Computed values

DFT (r2SCAN) gives monoclinic TmErO2Se (space group P2_1/m) an electron effective mass m* of 0.76 m0. r2SCAN + SOC gives orthorhombic RhFe2 (space group Cmcm) an anisotropy constant K of 0.062 MJ/m³, a magnetic anisotropy energy (MAE) of 0.0075 meV per magnetic atom and a spin magnetization μ₀M of 2.13 T. r2SCAN+U gives SrVO3 (space group P4/mbm) a hole effective mass in the ab plane of 3.0 m0 and a hole effective mass along the c axis of 4.9 m0. r2SCAN+rVV10 predicts that triclinic C20H22N4O6S2 (space group P-1) has a minimum H–O interatomic distance of 1.02 Å, a minimum C–H interatomic distance of 1.08 Å, a minimum C–O interatomic distance of 1.22 Å, a closest N–N contact distance of 1.31 Å, a minimum C–N interatomic distance of 1.34 Å and a closest C–C contact distance of 1.38 Å. DFT (r2SCAN) predicts that MgGa2P2 (space group P63/mmc) has an occupation n_4s per Ga atom of 1.1, a normalized first moment of the occupied Ga 4s projected density of states about EF of -7.34 eV, an occupation n_4p per Ga atom of 1.9, an occupation n_3p per P atom of 4.2 and a normalized first moment of the occupied P 3p projected density of states about EF of -3.66 eV. DFT (r2SCAN) predicts that the Mössbauer signal from 119Sn nuclei in orthorhombic SnAl3Ca4 (space group Pmm2) has an isomer shift at Sn nuclei (CaSnO3 or SnO2 standard) of 1.85 mm/s, a tin quadrupole splitting Δ of 0.40 mm/s, a principal EFG component Vzz at the Sn site of -4.69 ×10²¹ V/m² and an EFG asymmetry (Sn) of 0.36. DFT (r2SCAN) gives monoclinic Mg2Ca2Sr (space group P2_1/m) a relative change in magnetic moment per unit volumetric strain, (dM/M)/(dV/V) of 0.09 and an incompressibility K of 21.4 GPa. DFT (r2SCAN) predicts that tetragonal MgNa2GeSe4 (space group I-42m) has a mean atoms-in-molecules (AIM) charge on Na of 0.87 e, a mean atoms-in-molecules (AIM) charge on Mg of 1.65 e, a mean atoms-in-molecules (AIM) charge on Ge of 1.01 e and a mean atoms-in-molecules (AIM) charge on Se of -1.10 e.